DFT results

## low-density non-crystalline InGaZnO4 (mass density 4.75 g/cm³), O atom (bonded to 2 In and 1 Zn; 3.04 Å from the defect) at an O vacancy holding two H (charge 0; as two H on metals; the missing O was bonded to 2 In and 1 Ga; nearest metals Ga at 1.9 Å, In at 2.3 Å, In at 2.3 Å, In at 3.5 Å and Zn at 4.0 Å)
LAK on r²SCAN geometries results
remark: such values missed their lab check; a learned potential made the glass
quadrupole coupling C_Q of ¹⁷O: 4.38 MHz